First-principles data

the dissociation of an isolated CClBr2 molecule into CClBr and Br⁻ upon capture of a free electron was studied in PBE0-D3(BJ)//ωB97X-D3(BJ) (remark: not checked against measurements), where its thermodynamic threshold (T = 0 K) equals -0.77 eV.